{"formula": "a-Si3N4 with 4.3 NH2/nm² and 4.3 NH/nm²", "case": "reaction N-H* + HfCp(NMe2)3 → N-Hf(C5H5)(NMe2)2* + HNMe2 (HfCp(NMe2)3 = (cyclopentadienyl)tris(dimethylamido)hafnium) at a full inhibitor layer of trichloro(propyl)silane (bound by Si(nPr)Cl3 + H* → SiC3H7Cl2* + HCl; 2.6 per nm²), less one molecule per cell,, A = 1.16 nm², P = 10 Pa", "xc": "transition-state theory on r²SCAN+rVV10", "remark": "not checked against measurements; its edge-sharing tetrahedra may be unusually reactive; one patch of a glass that a learned potential made; the slab has a lower form; with estimated vibrations", "Arrhenius activation energy of the reaction from the adsorbed state at 250 °C [eV]": 1.77, "log10(A / s⁻¹) for the reaction from the adsorbed state at 250 °C": 8.4, "log10 of the forward rate constant from the adsorbed state (s⁻¹) at 250 °C": -8.7, "log10 k_r (reverse reaction, k_r in s⁻¹) at 250 °C": 10.3, "log10 of the reactive sticking probability at 250 °C": -22.0}
{"formula": "reaction NiCp(NO)(g) + 3 H2(g) → Ni(s) + CpH(g) + NH3(g) + H2O(g)", "xc": "rev-vdW-DF2", "remark": "this method missed its lab check, putting depositions too far uphill", "reaction energy (electronic) [eV]": -3.19, "Gibbs free energy change at 200 °C for gaseous reactants and products each at 1 bar [eV]": -2.31, "Gibbs free energy change at 300 °C for gaseous reactants and products each at 1 bar [eV]": -2.23, "Gibbs free energy change at 400 °C for gaseous reactants and products each at 1 bar [eV]": -2.15}
{"formula": "the aqueous conversion of [Hf(C3H2O4)(OH)4]²⁻ (octahedral, singlet, ligand bound by 2 carboxyl O) to [Hf(C3H2O4)(OH)4(H2O)]²⁻ (octahedral, singlet, ligand bound by 1 carboxyl O)", "case": "balanced by liquid water; ligand, in any protonation state: malonate", "xc": "r²SCAN-D4/SMD//B3LYP-D4 with no outer waters", "remark": "not checked against measurements", "standard ΔG at 25 °C [kJ mol⁻¹]": 28.3}
{"formula": "clean (110) facet of Mo", "case": "reaction MoO2Cl2 → MoO2Cl* + Cl* at a full inhibitor layer of hexafluoroacetylacetone (enol) (bound by Hhfac → C5HO2F6* + ½ H2; 2.6 per nm²), 1.54 nm² supercell", "xc": "optB88-vdW//r²SCAN+rVV10", "remark": "not checked against measurements; the top may be a constrained point on the way into the layer", "ΔE‡ relative to the separated reactants [eV]": 1.75}
{"formula": "a free-standing (100) film of 6 cation layers cut from β (C2/m) Ga2O3", "case": "indexed on a 12.2 × 3.0 × 5.8 Å cell, in-plane lattice relaxed, with areas as cut, bare", "xc": "r²SCAN+rVV10", "remark": "not checked against measurements", "surface energy γ (mean of both faces) [J m-2]": 0.86, "energy relative to the bulk β (C2/m) phase [meV per cation]": 157.5, "absolute value of the vacuum-level discontinuity across the film [eV]": 0.00}
{"formula": "model Mo native-oxide surface (amorphous MoO3, 4.1 OH sites/nm²) with respect to amorphous SiO2 (4.1 OH sites/nm²)", "case": "initial uptake of dichlorobis(cyclopentadienyl)hafnium with no inhibitor, precursor partial pressure 10 Pa", "xc": "transition-state theory on HSE06-D3(BJ)//r²SCAN+rVV10 (no better than guessing on published processes)", "remark": "r2SCAN+rVV10 missed its lab check on sticking probabilities; first steps on ideal surfaces, not a film's selectivity; one patch of a glass that a learned potential made; the reference surface relaxed to a lower form; the slab has a lower form; this approach missed its lab check on selectivity; uptake on SiO2 may be too low; uptake on oxidised Mo is rough", "base-10 logarithm of the oxidized-Mo-to-SiO2 uptake rate ratio at 250 °C": 2.8, "base-10 logarithm of the oxidized-Mo-to-SiO2 uptake rate ratio at 350 °C": 3.1}
{"formula": "TiSi2", "sg": "Fddd", "case": "C54 structure, axes b < a < c, in shear on (001) along [010], other stresses relaxed", "xc": "RPBE", "remark": "past the first instability in r2SCAN", "shear component of the Cauchy stress at an imposed shear strain of 24.5% [GPa]": 19.8, "shear component of the Cauchy stress at an imposed shear strain of 28% [GPa]": 19.1}
{"formula": "Ir", "sg": "Fm-3m, cubic", "xc": "PBEsol on rescaled r²SCAN geometries", "remark": "not checked against measurements", "area-normalized bulk ballistic conductance G_bal/A along [111] at room temperature [×10¹⁵ S/m²]": 1.93}
{"formula": "breakdown of RhCl(CO) already adsorbed on Al/Rh-terminated RhAl(110) into RhCl* and CO*", "xc": "harmonic transition-state theory on RPBE//rev-vdW-DF2", "log₁₀ of the forward rate constant k_f (s⁻¹) at 200 °C": 3.2, "log₁₀ of the forward rate constant k_f (s⁻¹) at 300 °C": 5.0, "log₁₀ of the forward rate constant k_f (s⁻¹) at 400 °C": 6.2, "log10(k_rev/s⁻¹) at 300 °C, per site at unit coverages": 8.6}
{"formula": "Mo + Re system (two neutral atoms in free space)", "case": "lowest-energy state found, zero impact parameter, as a function of c.m. collision energy", "xc": "scalar-relativistic r²SCAN", "remark": "not checked against measurements; lacks spin-orbit coupling, which matters here", "r_min at 1 eV [Å]": 1.687, "r_min at 3 eV [Å]": 1.635, "r_min at 10 eV [Å]": 1.520, "r_min at 30 eV [Å]": 1.364, "r_min at 100 eV [Å]": 1.151}
{"formula": "m-HfO2 (space group P21/c) with substitutional Y at 12.5% and Ge at 6.25% of cation sites plus charge-compensating vacancies at 3.12% of O sites", "case": "fully relaxed, single Hf26Y4Ge2O62 SQS", "xc": "DFT (r2SCAN)", "remark": "not checked against measurements", "computed VBM–CBM gap (counting any defect levels) [eV]": 4.20}
{"formula": "amorphous In-Ga-Zn oxide (In:Ga:Zn = 1:3:6)", "case": "O atom (bonded to 2 Ga and 2 Zn; 2.62 Å from the defect) at an O vacancy (charge +2; the missing O was bonded to 1 Ga and 3 Zn; nearest metals Zn at 2.1 Å, Zn at 2.4 Å, Ga at 2.5 Å, Ga at 2.9 Å and Zn at 3.2 Å)", "xc": "HSE06 on r²SCAN geometries", "remark": "such values missed their lab check; a learned potential made the glass; the structure isn't a minimum in HSE06; includes a lasting rearrangement of the glass", "¹⁷O quadrupole coupling constant (C_Q) [MHz]": 3.66}
{"formula": "uncovered (0001) face of ruthenium", "case": "surface Ru atom (bonded to 9 Ru, and to N of the adsorbate; 0.1 Å above the adsorbate-free surface's top heavy atom) beside reacted SiMe3(NHSiMe3) (split into C5H16NSi2 (on Ru) and CH3 (on Ru)), coverage 0.99 × 10¹⁴ cm⁻²", "xc": "PBEsol ΔSCF on r²SCAN+rVV10 geometries", "remark": "its lab check passed, but had no case like this; other products may be lower", "ruthenium 3d5/2 electron binding energy below the Fermi level after calibration against a single experimental peak [eV]": 279.85, "Ru 3d5/2 CLS relative to the substrate component [eV]": -0.14}
{"formula": "amorphous TiO2", "case": "reaction Ti-O + H2O → Ti-OH + H-O of one molecule with one Ti-O bond, at one 1.88 Å bond picked for a low transition state, with the attacked Ti bonded to 5 O, and the leaving O to 3 Ti at angles of 101° and 127° to the bond, with the molecule beside it, before it reacts", "xc": "r²SCAN+rVV10", "remark": "a learned potential made the glass; other bonds change too", "internuclear distance r between the attacked titanium and the leaving oxygen [Å]": 1.88, "r(Ti_attacked–O_molecule) [Å]": 2.30, "distance between the O of the molecule and the transferred H [Å]": 0.98, "separation between the departing oxygen and the hydrogen being transferred [Å]": 2.59}
{"formula": "clean, unfunctionalized surface of amorphous Al2O3", "case": "reaction MoO2Cl2 → MoO2Cl* + Cl* at a full inhibitor layer of (dimethylamino)trimethylsilane (bound by SiMe3(NMe2) → SiC4H12N* + CH3*; 0.9 per nm²), A = 1.11 nm², P = 10 Pa", "xc": "transition-state theory on HSE06-D3(BJ)//r²SCAN+rVV10", "remark": "not checked against measurements; one patch of a glass that a learned potential made; with estimated vibrations", "Arrhenius activation energy of the reaction from the adsorbed state at 400 °C [eV]": 1.32, "log10 of the forward rate constant from the adsorbed state (s⁻¹) at 400 °C": 3.3, "log10 k_r (reverse reaction, k_r in s⁻¹) at 400 °C": 6.2, "log10 of the forward turnover frequency in s⁻¹ at 400 °C, neglecting the reverse reaction": 0.1}
{"formula": "wurtzite Al0.75Sc0.25N with Zr on 6.25% of the cation sites and compensating vacancies on 2.08% of the cation sites", "case": "(0001) film at -2% biaxial strain, one quasi-random Al32Sc12Zr3N48 cell, single domain", "xc": "DFT-LDA", "remark": "the same calculation in r2SCAN+rVV10 missed its lab check", "piezoelectric strain coefficient d33,f of a clamped thin film, normal to the film plane [pm/V]": 11.13}
{"formula": "polar dissociation of an isolated GeCl(OH)2 molecule to GeCl(OH)⁺ and OH⁻ by electron impact", "xc": "r²SCAN-D4//ωB97X-D3(BJ)", "remark": "not checked against measurements", "thermodynamic threshold energy at 0 K [eV]": 10.42}
{"formula": "OZn", "case": "Cu on the Zn site", "xc": "DFT (r2SCAN)", "Q_Bader(Cu), q = +1 [e]": 1.27, "Q_Bader(Cu), q = 0 [e]": 1.15, "Q_Bader(Cu), q = -1 [e]": 0.77}
{"formula": "one chromium atom on a suspended hexagonal BN single layer with a four-atom nanopore centred on a missing B site, its three neighbours also missing", "xc": "r²SCAN+rVV10", "remark": "this method missed its lab check", "binding energy at the most stable site, relative to the free atom (positive = bound) [eV]": 1.57, "relative energy of the deepest site (zero: Cr atom in its bulk) [eV]": 2.17, "most favourable site energy, adatom on the perfect sheet taken as zero [eV]": -1.32}
{"formula": "the gas-phase dissociation Y(OMe)3⁻ → Y(OMe)2⁻ + OCH3", "xc": "ωB97M-V//ωB97X-D3(BJ)", "remark": "not checked against measurements", "energy of dissociation at 0 K [eV]": 4.27}
{"formula": "a shorted capacitor of polar (Pca21) Hf0.5Zr0.5O2 (001) between Ti-ended TiN(111) electrodes", "case": "8 cation planes thick, ordered alloy, rock-salt TiN strained to fit the film, abrupt single-domain model, polarization counted from cubic fluorite, with 1 O added for each outermost cation at its top interface, polarized toward the top interface", "xc": "TASK on r²SCAN+rVV10 geometries", "remark": "not checked against measurements; a band edge is near the Fermi level in r2SCAN+rVV10, so carriers may spill into the film", "E_⊥ in the film (normal to the film plane, negative if opposing P) [MV/cm]": -4.2}
{"formula": "4H-CSi", "case": "Si-on-C antisite defect, 4H polytype, charge 0, on the C site with 4 Si at 1.89 Å, atom: Si with 4 Si at 2.15 Å, part of the defect", "xc": "HSE06 ΔSCF on r²SCAN geometries", "remark": "such values missed their lab check; the frozen core may make Si's shifts 10 to 20% too large", "Si 2p BE shift referenced to the mean over Si sites in the pristine host [eV]": -3.11}
{"formula": "6R-CaSi2", "sg": "R-3m", "case": "r2SCAN structure", "xc": "hybrid DFT (HSE06)", "average carrier speed at the Fermi level [×10⁵ m/s]": 7.03}
{"formula": "F at the coherent interface of W(001) with TiN(001)", "case": "0.80 nm² of interface per solute atom, surface cell ratio 1:1, relative rotation 0°, residual TiN strain 5.9% / 5.9%", "xc": "DFT (PBEsol)", "remark": "not checked against measurements; an idealized interface, with no sites tried inside the TiN; a lower, rearranged form isn't counted", "E_seg at the most favorable segregation site, relative to a substitutional site in bulk W (negative if bound) [eV]": -1.94}
{"formula": "gas-phase dissociative ionization e⁻ + AlBr3(OMe2) → AlBr2(OMe2)⁺ + Br + 2 e⁻", "xc": "ωB97M-V//ωB97X-D3(BJ)", "remark": "not checked against measurements", "thermodynamic threshold energy at 0 K [eV]": 10.30}
{"formula": "a bilayer of α-In2Se3-type Ga2S3 (fourfold side down) sliding from AbBcA BcCaB to AbBcA CaAbC stacking", "case": "sites lettered from the bottom, anions in capitals", "xc": "optB86b-vdW", "remark": "not checked against measurements; sensitive to the choice of valence shells; a change to the β form may be easier than sliding", "sliding barrier (out of AbBcA BcCaB stacking) [meV per unit cell]": 17.72, "sliding barrier per area (out of AbBcA BcCaB stacking) [meV/Å²]": 1.570, "sliding barrier (out of AbBcA CaAbC stacking) [meV per unit cell]": 12.53}
{"formula": "Cl + Ni system (two neutral atoms in free space)", "case": "lowest-energy state found, zero impact parameter, as a function of c.m. collision energy", "xc": "scalar-relativistic Hartree-Fock", "remark": "not checked against measurements", "r_min at 1000 eV [Å]": 0.4846, "r_min at 3000 eV [Å]": 0.3247}
{"formula": "amorphous In-Ga-Zn-O (In:Ga:Zn = 1:1:4)", "case": "Zn atom (bonded to 4 O and 1 H; to 4 O without the defect; 2.17 Å from the defect) at interstitial H (charge -1; as H on metal; nearest metals Zn at 1.7 Å, Zn at 1.8 Å, Zn at 2.2 Å, Zn at 2.7 Å and Zn at 2.9 Å)", "xc": "HSE06 on r²SCAN geometries", "remark": "such values missed their lab check; a learned potential made the glass; usually not the lowest form at this charge", "⁶⁷Zn quadrupole coupling constant (C_Q) [MHz]": 16.8}
{"formula": "gas-phase reaction [AlH3]2 → 2 AlH3", "xc": "ωB97M-V//PBE0-D3(BJ)", "remark": "not checked against measurements", "enthalpy of dissociation at 298 K [kJ mol⁻¹]": 140.9, "Gibbs free energy of reaction at 298 K and 1 bar [kJ mol⁻¹]": 99, "Gibbs free energy of reaction at 500 K and 1 bar [kJ mol⁻¹]": 71, "Gibbs free energy of reaction at 700 K and 1 bar [kJ mol⁻¹]": 44}
{"formula": "amorphous SiO2 with OH (rearranged, 5.5 HCl adsorbed per nm²)", "case": "1.45 nm² surface cell", "xc": "r²SCAN+rVV10", "remark": "a rebuilt layer, which a real surface needn't reach; one patch of a glass that a learned potential made", "shift of the vacuum level from the unmodified surface, relative to the potential deep in the slab [eV]": 1.06}
{"formula": "bare (-111) surface of monoclinic HfO2", "case": "surface O atom (bonded to Hf, and to Hf of the adsorbate; 0.4 Å above the adsorbate-free surface's top heavy atom) beside the adsorbed product of the step HfCl3* → HfCl2* + Cl* (earlier: HfCl4 dissociates at its bond to Cl), coverage 0.76 × 10¹⁴ cm⁻²", "xc": "r²SCAN on r²SCAN+rVV10 geometries", "remark": "the product may have lower forms", "ground-state QTAIM charge of O [e]": -1.21, "final-state Bader charge of O, including the core-hole charge [e]": -0.73}
{"formula": "Ge(110) surface with all other sites capped by H", "case": "band of the Ge-H stretch of GeH bonded to three Ge (mixed with the Si-H stretch of SiH bonded to Ge; one mode per cell) at the reacting site after the step SiH3* → SiH* + H2(g) (at two bonded surface atoms (Ge-SiH3 and Ge-H)), cell area 1.4 nm²", "xc": "DFT (PBEsol)", "remark": "the product may have lower forms", "average bond length for the stretching mode [Å]": 1.547}